Simulation summary

We ran DFT-r2SCAN on an O atom (bonded to 2 In and 2 Ga at 1.87 to 2.45 Å) in am-InGaZnO₄ (non-defective cell, melt-quench realization 4) (remark: such values missed their lab check; a learned potential made the glass; the sign means little, as η is near 1) and found that its ¹⁷O quadrupolar coupling constant C_Q is 2.37 MHz and its asymmetry parameter of the nuclear quadrupole interaction is 0.99.
When an O atom (bonded to 1 In and 3 Zn at 1.98 to 2.20 Å) in non-crystalline In–Ga–Zn oxide with [In]:[Ga]:[Zn] = 3:1:2 (non-defective cell, melt-quench realization 3) is calculated with DFT-r2SCAN (remark: such values missed their lab check; a learned potential made the glass), the ¹⁷O quadrupolar coupling constant C_Q is -3.17 MHz and the asymmetry parameter of the nuclear quadrupole interaction is 0.79.
When an O atom (bonded to 3 Ga at 1.83 to 1.97 Å) in amorphous Ga2O3 (defect-free, quenched sample 1) is calculated with LAK on r2SCAN geometries (remark: such values missed their lab check; a learned potential made the glass), the ¹⁷O quadrupolar coupling constant C_Q is 5.11 MHz.
We ran DFT-r2SCAN on an O atom (bonded to 1 In and 3 Zn; 3.08 Å from the defect) at an O vacancy holding two H (charge +2; as one H on metal and a hydroxyl; the missing O was bonded to 1 In and 3 Zn; nearest metals Zn at 1.9 Å, Zn at 1.9 Å, In at 2.4 Å, Zn at 2.5 Å and Zn at 3.0 Å) in amorphous In-Zn mixed oxide with a molar In-to-Zn ratio of 1:3 (remark: such values missed their lab check; a learned potential made the glass) and found that its ¹⁷O quadrupolar coupling constant C_Q is 1.14 MHz and its asymmetry parameter of the nuclear quadrupole interaction is 0.68.